DFT results

low-density amorphous InGaZnO$_{4}$ (5.24 g/cm³), In atom (with a share of the trapped electrons; neighbours O at 2.06, 2.21, 2.23, 2.31 and 2.33 Å; nearest metal In at 2.74 Å; 2.71 Å from the defect) at interstitial H (charge -1; as a hydroxyl; nearest metals Zn at 2.6 Å, In at 2.7 Å, In at 2.7 Å, Ga at 3.0 Å and Ga at 3.3 Å) | r2SCAN ΔSCF (remark: not checked against measurements; a learned potential made the glass; metals trap two of the electrons, and in HSE06 such forms are almost never as stable as charge +1; includes a lasting rearrangement of the glass; without the cell's charged background, about 0.2 eV higher per unit of positive charge) | In 3d core-level shift (CLS) from the mean In binding energy in the pristine film -0.42 eV